Crystal; Case; Functional; Remark; Segregation energy from layer 8 to layer 2, negative if favorable [eV]; Segregation energy from the eighth atomic layer to the fourth atomic layer (between the dimer rows) (negative if favourable) [eV]; Segregation energy from the eighth atomic layer to the fourth atomic layer (under a dimer row) (negative if favourable) [eV]; E_seg(8→6) (negative = favourable) [eV]
3C-SiC(001) 2×1 covered by H; neutral S atom on C's site, lateral cell area of 1.52 nm²; rev-vdW-DF2//r2SCAN+rVV10; r2SCAN+rVV10 missed its lab check; -0.04; 0.10; 0.63; 0.20